First-principles data

MgRu2O8 [P1] / r2SCAN+rVV10 / EFG tensor eigenvalue Vzz for Mg -0.97 ×10²¹ V/m² / Mg-site field-gradient asymmetry parameter 0.98 / modulus of the magnesium nuclear quadrupole coupling e²Qq/h 4.66 MHz / frequency of the uppermost Mg NQR line 1.24 MHz